First-principles data

| compound | method | q_Hirshfeld(Cu) in product 1 [e] | d(O–H) of the new bond in the second product [Å] | BO_Mayer(O–H) of the new bond in product 2 | q(O) (Hirshfeld, second product) [e] |
|---|---|---|---|---|---|
| gas-phase abstraction Cu(P(CH3)3)Cp + O → Cu(P(CH2)(CH3)2)Cp + OH | ωB97X-D3(BJ) | 0.28 | 0.98 | 0.99 | -0.17 |